Computed values

Compound  Space group  Method  Remark  Result
Cs2K3LiF6  C2  r2SCAN meta-GGA  doubtful  hole mass (harmonic mean over directions) 3.389 m_e
Al4N3P  Cm, monoclinic  r2SCAN meta-GGA  -  hole mass (harmonic mean over directions) 0.401 m_e; shear modulus (Hill average) 89.64 GPa; Young's modulus (Hill average) 226.3 GPa; Poisson's ratio (Hill average) 0.262; Vickers hardness (empirical estimate) 13.54 GPa
K2NiF2Br2  C2/m, monoclinic  r2SCAN+rVV10  doubtful  hole mass (harmonic mean over directions) 3.069 m_e
RbZn2AlS4  I-42m, tetragonal  r2SCAN meta-GGA  doubtful  hole mass (harmonic mean over directions) 1.871 m_e
RbCaAt3  P6_3/mmc, hexagonal  r2SCAN meta-GGA  -  hole mass (harmonic mean over directions) 0.883 m_e
Ba2SeH2  I4/mmm  TASK  doubtful  hole mass (harmonic mean over directions) 5.062 m_e
KAuO2  C2/m, monoclinic  mBJ  -  hole mass (harmonic mean over directions) 2.196 m_e
LaY2LuO6  P3m1  SCAN+rVV10  -  hole mass (harmonic mean over directions) 1.353 m_e
La4SeS3Po2  Cm  DFT (PBEsol)  -  hole mass (harmonic mean over directions) 0.453 m_e; shear modulus (Hill average) 22.18 GPa; Young's modulus (Hill average) 58.62 GPa; highest zone-centre vibration of the computed cell 260.2 cm⁻¹; energy of mixing from La2S2Po and La2Se2Po in the P-3m1 structure 5.996 meV/atom; Poisson's ratio (Hill average) 0.321
K2ScInO4  P2/m  r2SCAN meta-GGA  doubtful  hole mass (harmonic mean over directions) 1.304 m_e
AgAuAs2O4  Pm, monoclinic  DFT (PBEsol)  doubtful  hole mass (harmonic mean over directions) 0.573 m_e
InFeCl6  P-1  r2SCAN meta-GGA  doubtful  hole mass (harmonic mean over directions) 1.563 m_e